Calculated properties

cubic AsTi [F4̄3m, no. 216] by PET-OMat-S (machine-learned potential) -> formation energy -0.27 eV/atom [experimental value: AsTi (P63/mmc): formation enthalpy = -149.7 kJ/mol]
trigonal BiGaGe₂S₅ [P3m1, no. 156] by r²SCAN+rVV10 -> formation energy -0.38 eV/atom